Simulation summary

Calculations on Nb1 Si6 W2(100) surface (No. 12) (11.9 Å thin film) with DFT (PBEsol) (remark: doubtful: it includes the strain energy of another functional's geometry) yield a specific surface energy of 2.8 J/m².
Calculations on Al6 As1 P3 Sb2 (No. 5) with DFT (PBE) (remark: doubtful) yield a total (electronic + ionic) dielectric constant of 12.
Calculations on ScAlO3 (scandium orthoaluminate) (No. 8) with DFT-LDA (remark: doubtful: it includes the strain energy of another functional's geometry) yield a ΔEf of -3.6 eV atom⁻¹.
With r²SCAN+D3(BJ)-ATM, we obtain for a neutral titanium vacancy defect in C1 N1 Nb1 Ti1 (No. 2) (periodic cell with 32 atoms) a N(E) within ~0.4 eV of EF of 0.298 states/eV per atom.